Task: estimate the PBEsol result for wurtzite AlN with Gd on 16.7% of the cation sites ((0001) film at -2% biaxial strain, one quasi-random Al40Gd8N48 cell, lowest unconstrained path found for polarization reversal in 48 formula units) (remark: not checked against measurements).
Answer: ferroelectric switching energy barrier 71.5 meV per formula unit

Q: What does r2SCAN+rVV10 give for Pca2₁ ZrO<sub>2</sub> with Lu on 3.12% and Nb on 3.12% of the cation sites (zero pressure, single Zr<sub>30</sub>LuNbO<sub>64</sub> SQS realization, uniform (no nucleation or domain walls) switching through the tetragonal phase) (remark: not checked against measurements)?
A: The ferroelectric switching energy barrier is 39.2 meV per formula unit, the energy of the switched state referenced to the as-built state, dopants staying on the same sites is -1.3 meV per formula unit and the ferroelectric polarization P<sub>s</sub> along c, half of the total reversal 2P_s is 53.6 μC cm⁻².

Q: What does r2SCAN+rVV10 give for polar o-HfO<sub>2</sub> co-doped with cation-site Nb (6.25%) and anion-site N (3.12%) (fully relaxed, one Hf<sub>30</sub>Nb<sub>2</sub>O<sub>62</sub>N<sub>2</sub> SQS, uniform shift-across (SA) switching path through Pbcm, O passing through the cation planes) (remark: not checked against measurements)?
A: The ferroelectric switching energy barrier is 162.4 meV per formula unit, the energy of the switched state referenced to the as-built state, dopants staying on the same sites is 6.7 meV per formula unit and the ferroelectric polarization P<sub>s</sub> along c, half of the total reversal 2P_s is 67.6 μC cm⁻².

Q: What does HSE06 on r2SCAN+rVV10 geometries give for Ga<sub>0.75</sub>Sc<sub>0.25</sub>N (wurtzite), La content 8.33% of cation sites (zero stress, single Ga<sub>32</sub>Sc<sub>12</sub>La<sub>4</sub>N<sub>48</sub> SQS, lowest-energy unconstrained switching path found, 48 f.u. reversed) (remark: not checked against measurements)?
A: The ferroelectric switching energy barrier is 66.6 meV per formula unit.

Task: estimate the r2SCAN result for Al<sub>0.75</sub>Sc<sub>0.25</sub>N (wurtzite), La content 16.7% of cation sites ((0001) layer, -3% biaxial strain, one quasi-random Al<sub>28</sub>Sc<sub>12</sub>La<sub>8</sub>N<sub>48</sub> structure, lowest polarization-inversion path found with no constraint on the path, 48 formula units) (remark: not checked against measurements; the path passes a structure below both polar states; the saddle is unconfirmed).
Answer: ferroelectric switching energy barrier 13.8 meV per formula unit

Task: estimate the HSE06 on r2SCAN+rVV10 geometries result for wurtzite AlN with 25% Zn and 8.33% W on the cation sublattice (zero stress, single Al<sub>32</sub>Zn<sub>12</sub>W<sub>4</sub>N<sub>48</sub> SQS, homogeneous polarization switching via the nonpolar h-BN-like phase) (remark: not checked against measurements; a structure wasn't relaxed in its final electronic state; an electronic state is unsure; a structure has almost no gap, so the k-mesh may be too coarse).
Answer: ferroelectric switching energy barrier 216.9 meV per formula unit

Q: What does HSE06 on r2SCAN+rVV10 geometries give for ferroelectric Pca21-phase HfO<sub>2</sub> with uncompensated V_O (1.56% of O sites) ((111) film at +2% biaxial strain, Hf32O63 cell, uniform polarization reversal through the tetragonal structure) (remark: not checked against measurements)?
A: The ferroelectric switching energy barrier is 64.1 meV per formula unit.

Q: What does r2SCAN+rVV10 give for Ge-alloyed polar Pca2₁ ZrO<sub>2</sub> with Ge on 6.25% of cation sites ((111) layer, -1% biaxial strain, one quasi-random Zr<sub>30</sub>Ge<sub>2</sub>O<sub>64</sub> structure, lowest polarization-inversion path found with no constraint on the path, 32 formula units) (remark: not checked against measurements; the path passes a structure below both polar states)?
A: The ferroelectric switching energy barrier is 2.1 meV per formula unit.